Computed values

## cubic manganese (Im3̄m)
DFT (PBE) results
remark: doubtful: it includes the strain energy of another functional's geometry
total-energy difference E − E_P4132: 101.1 meV atom⁻¹